Computed values

hydroxylated monoclinic ZrO2(-111), with 4.5 bridging OH per nm², carrying the product of O-H* + Ru(EtCp)2 → O-Ru(EtCp)* + EtCpH, reaction Ru(EtCp)* + H2 → RuH* + EtCpH, 1.33 nm² cell, gas at 10 Pa by transition-state theory on optB88-vdW//r²SCAN+rVV10 (remark: not checked against measurements; the precursor's own reaction is doubtful) → −kB d ln k_des/d(1/T) of the gaseous product at 250 °C 2.63 eV, log10 k_des (k_des in s⁻¹) for the gaseous product at 250 °C -6.3